Task: estimate the ωB97M-V//PBE0-D3(BJ) result for the gas-phase reaction YCp3(thf) → YCp3 + THF (thf: tetrahydrofuran) (remark: not checked against measurements).
Answer: ΔH_diss(298 K) of the bond 69.5 kJ mol⁻¹, Gibbs free energy of reaction at 298 K and 1 bar 19 kJ mol⁻¹, Gibbs free energy of reaction at 500 K and 1 bar -16 kJ mol⁻¹ and Gibbs free energy of reaction at 700 K and 1 bar -50 kJ mol⁻¹

Q: What does harmonic transition-state theory on RPBE//rev-vdW-DF2 give for the reaction Si3H8* + Cl* → SiH3SiH2SiH2* + HCl* on Mo/Si-terminated tetragonal MoSi2(110) (remark: a bond is so stretched that an adsorbate may be little more than its pieces)?
A: The log10 of the reverse reaction rate per site in s⁻¹ at unit coverages and 300 °C is 11.8.

Task: estimate the GGA-PBEsol result for substitutional Hf on the Al sublattice paired with a single Al vacancy in Al3Hf in I4/mmm (tetragonal D0_22-ordered, space group I4/mmm (No. 139)) (remark: not checked against measurements; its lowest form is Hf vacancy plus 2 × Hf on Al's site).
Answer: binding energy Eb (Hf vacancy and 2 × Hf on Al's site, positive = bound) 1.46 eV

Task: estimate the LAK on r2SCAN geometries result for a Zn atom (bonded to 4 O at 1.92 to 2.01 Å) in a-InGaZnO4 (low density, 4.75 g/cc) (melt-quench model no. 8, without defects) (remark: such values missed their lab check; a learned potential made the glass).
Answer: QCC C_Q for Zn-67 33.2 MHz

Task: estimate the r2SCAN+rVV10 result for a Mo atom (in MoO2; bonded to 2 O, and to 3 Co of the surface) of the adsorbed product of the step MoO2Cl* → MoO2* + Cl* (earlier: MoO2Cl2 dissociates at its bond to Cl) on bare Co(0001) (coverage 1.19 per nm²) (remark: the product may have lower forms).
Answer: minimum Mo–O bond length 1.69 Å, longest Mo–O bond length 1.92 Å, distance from Mo to the nearest surface Co atom 2.34 Å, maximum bond length r_max(Mo–Co_surf) 2.77 Å and height along the surface normal, measured from the adsorbate-free slab's topmost heavy atom 2.0 Å

Q: What does a collision-limit estimate on ωB97M-V//PBE0-D3(BJ) give for the gas-phase reaction GeMe2(NMe2)2 → GeMe(NMe2)2 + Me (remark: not checked against measurements)?
A: The log10(k∞,max/s⁻¹) at 200 °C is -16.9, the log10(k∞,max/s⁻¹) at 300 °C is -10.7 and the log10(k∞,max/s⁻¹) at 400 °C is -6.3.

Task: estimate the ωB97M-V//ωB97X-D3(BJ) result for the gas-phase dissociation IrCp(CO)⁻ → Ir(CO) + Cp⁻ (remark: not checked against measurements).
Answer: energy change on dissociation at 0 K 2.92 eV

Task: estimate the ωB97M-V/SMD//B3LYP-D4 result for Si–N bond rupture upon HF attack on the silicon nitride model compound Si(NHSiH3)(NH2)2-NHSiH3 in aqueous media (3 extra explicit H2O, [etchant] = 1 M, associative alternative to the lowest pathway found) (remark: this method missed its lab check; ωB97M-V's Si-N barriers are far below those from measured etch rates).
Answer: Gibbs free energy barrier at 25 °C (largest rise from the reactants or any preceding minimum) 67.7 kJ mol⁻¹

Q: What does r2SCAN+rVV10 give for Ru_2/Ge(100)-p(2×2), clean, asymmetric dimers (putative global minimum, including any reaction with the surface) (remark: this method missed its lab check; an atom lies within the surface; includes the cost of raising sunken adatoms to the surface; it reacts with the surface, and a lower structure may well be missing)?
A: The island binding energy per atom with respect to well-separated adatoms (> 0 if bound) is 0.80 eV.

Q: What does binary-encounter-Bethe (BEB) theory on Hartree-Fock orbitals with an ωB97M-V threshold give for gaseous InI (name: indium monoiodide) (remark: not checked against measurements)?
A: The ionization rate constant Kiz for Maxwellian electrons at Te = 2 eV is 8.3e-16 m³/s, the ionization rate constant Kiz for Maxwellian electrons at Te = 3 eV is 5.2e-15 m³/s, the ionization rate constant Kiz for Maxwellian electrons at Te = 5 eV is 2.5e-14 m³/s and the ionization rate constant Kiz for Maxwellian electrons at Te = 10 eV is 9.8e-14 m³/s.

Task: estimate the G0W0@r2SCAN + r2SCAN+rVV10 relaxation energies result for an interstitial Ru atom (Ru_i) in zincblende AlSb (remark: a lower state may be missing; spin-orbit coupling matters here, and is left out; less sure for a partly filled d or f shell; a charge may not be stable; not converged with the cell's size; not checked against measurements).
Answer: (2+/+) level relative to the valence band maximum 0.20 eV

Task: estimate the r2SCAN-D4//ωB97X-D3(BJ) result for gaseous Se(SH)⁺ (triplet, cation of: (sulfanyl)selenium) (remark: the singlet is spin-contaminated, so the true gap may differ much; a ground state's spin is unsure).
Answer: E(singlet) − E(triplet) 0.04 eV